crystal  method  remark  result
PrCd(100) (Pm-3m) on top of ZrO2(100) (P42/nmc)  r²SCAN+rVV10 with HSE06 band edges  this method failed a lab check: a barrier's change between two metals on one substrate; 4f levels left out  n-SBH 0.89 eV; p-SBH 4.80 eV
P4mm BaTiO3(110), distorted by relaxation, on monolayer MoSe2  r²SCAN+rVV10  carriers leaked into the film; this method missed its lab check  high-frequency relative permittivity ε_∞ of the film normal to the interface 5.59